{"compound": "Li6WAs4", "space_group": "P63mc", "method": "r²SCAN", "occupation n_5d per W atom": 5.0, "occupied W 5d band center relative to the valence band maximum [eV]": -2.73, "occupation n_4s per As atom": 1.7, "occupied As 4s band center relative to the valence band maximum [eV]": -10.15, "occupation n_4p per As atom": 4.2, "occupied As 4p band center relative to the valence band maximum [eV]": -2.02}
{"compound": "copper iron indium telluride Cu2FeInTe4", "space_group": "I-4", "method": "r²SCAN", "average spin moment per Fe atom including induced moments [μB]": 4.52}
{"compound": "Sm6US12", "space_group": "R-3", "method": "r²SCAN+rVV10 shifted to the HSE06 gap", "static refractive index n(0)": 2.53, "high-frequency dielectric constant": 6.40, "index of refraction n for 589 nm light": 2.78, "birefringence in the long-wavelength limit": 0.044, "birefringence value (Δn) at λ = 589 nm": 0.079, "lowest photon energy with direct absorption coefficient α_dir ≥ 1 μm⁻¹ [eV]": 2.39}
{"compound": "VO(HPO4)·4H2O", "space_group": "P-1", "method": "r²SCAN+U+rVV10 shifted to the HSE06 gap", "n(589 nm, E nearly ⊥ ac)": 1.57, "refractive index at 589 nm in a direction 5° from the a axis": 1.60, "refractive index at 589 nm for light polarized nearly perpendicular to the ab plane": 1.73}